DFT results

HSE06 gives a (0 0 1)-oriented surface of Tl<sub>2</sub>ZrBr<sub>6</sub> (C2/m) (12.2 Å slab) an ionization potential of 7.27 eV.
PBEsol predicts that the point defect Ti<sub>Eu</sub> in orthorhombic EuF<sub>3</sub> (12.5% Ti doping) has a net spin magnetization integrated over the cell of 43 μB and a maximum local spin moment of 6.122 μB.
r2SCAN gives a (11-20)-oriented surface of ordered Hg<sub>0.2</sub>Zn<sub>0.8</sub>S<sub>0.6</sub>Te<sub>0.4</sub> (R3m) (6.1 Å slab) an ionization potential of 5.86 eV.
rVV10 predicts that a nanosheet of BSe (Fmm2) (layer number N = 1) has an enthalpy of formation of -0.05 eV per atom.